Calculated properties

F6 Pd1 Rb2 in Fm-3m by r²SCAN -> average QTAIM atomic volume of Rb 24.8 Å3, average QTAIM atomic volume of Pd 10.1 Å3, average QTAIM atomic volume of F 15.5 Å3
Cu1 La1 O6 Sb1 Sr1 in Pc by r²SCAN -> incompressibility 123 GPa
Ag1 Cl6 Cs1 Hf1 in P-31c by r2SCAN+rVV10 -> m_h (∥ ab) 15 mₑ
Fe1 Ge1 O6 Sr2 in Fm-3m by r2SCAN+U -> highest NQR transition frequency for O 2.31 MHz
Cs2 F6 Hg1 Zn1 in Fm-3m by r²SCAN -> theoretical lowest direct bandgap including spin-orbit interaction 2.28 eV
Cu1 F1 Ra1 S1 in P4/nmm by r2SCAN shifted to the HSE06 gap -> theoretical energy difference ΔE (absorption onset minus band gap) 0.11 eV, lowest photon energy with direct absorption coefficient α_dir ≥ 10 μm⁻¹ 3.50 eV, direct absorption coefficient at 589 nm 0.00 per μm, theoretical maximum power conversion efficiency of a 0.5 μm thick solar cell from direct absorption 7.3 %
BaCdGaF7 in C2/c by HSE06 -> theoretical bandgap energy 6.85 eV
Am2 O16 Zr7 in R-3 by r²SCAN -> conduction-band density-of-states effective mass 2.3 mₑ, effective DOS N_c (T = 300 K) 9e+19 cm^-3, energy separation to the next conduction band of the same spin 0.15 eV, E_CBM(opposite spin) − E_CBM 0.22 eV, effective mass of a hole (m*_h) 46 mₑ, hole DOS effective mass 16 mₑ
Mg3 Pd6 Zn1 in P2_1/m by r²SCAN -> g(E_F) 0.30 per eV per atom
Cu1 Rh1 S4 V1 in Imma by r²SCAN -> stiffness matrix element C11 157 GPa, stiffness matrix element C12 79.7 GPa, stiffness matrix element C13 72.5 GPa, stiffness matrix element C22 184 GPa, stiffness matrix element C23 91.1 GPa, stiffness matrix element C33 169 GPa
Hf1 Pd2 Si1 in Cmcm by r²SCAN -> G-modulus 73.2 GPa, Young's modulus (Y) 194 GPa, Poisson's ratio 0.33, D_calc 11 g/cm3, bulk modulus under hydrostatic loading 187 GPa, elastic anisotropy (universal index) 0.50
Br3 Mn1 in P-1 by r2SCAN+U+rVV10 -> magnetic moment per atom 0.00 μB/atom